Calculated properties

bare, unpassivated (100) TiN, surface Ti atom (bonded to 5 N, and to N of the adsorbate; level with the adsorbate-free surface's top heavy atom; one of 3 alike) beside the adsorbed product of the step W(NtBu)2(NMe2)2 → W(NtBu)2(NMe2)* + NMe2*, coverage 0.86 per nm²
functional: RPBE ΔSCF on r2SCAN+rVV10 geometries
remark: its lab check passed, but had no case like this; its calibration, in a metal, may not carry over; the product may have lower forms
Ti 2p3/2 binding energy (referenced to the Fermi level, calibrated to one measured line): 454.94 eV

clean anatase-TiO₂(101) slab, surface Ti atom (bonded to 5 O, and to F of the adsorbate; 0.8 Å below the adsorbate-free surface's top heavy atom) beside intact adsorbed CHF3, coverage 0.86 per nm²
functional: HSE06 ΔSCF on r2SCAN+rVV10 geometries
remark: its lab check passed, but had no case like this; its calibration, in a metal, may not carry over; less sure for a transition metal in a compound
EB(Ti 2p3/2) (adsorbate-free surface E_vac = 0, calibrated to one experimental line): 463.61 eV